Computed values

r²SCAN run on Zr2Be2In (space group P4/mbm, No. 127), spin polarisation off finished: cell volume per atom = 17 Å³ per atom
r²SCAN run on Ti3Ir3Al2 (110) surface (space group P4/mmm, No. 123) finished: work function = 4.4 eV
HSE06 run on Ba3In2O6 (space group I4/mmm) finished: smallest HSE06 direct gap between the first and second conduction bands near the band edge (up to 5 eV) = 1.52 eV
r2SCANh run on Y3CuSiS7 (space group P63) finished: magnetization M = 0.0 μB/atom